First-principles data

Zr$_3$CoAl$_2$C (space group #227) was studied in r2SCAN, where its theoretical band gap E$_g$ equals 0.00 eV.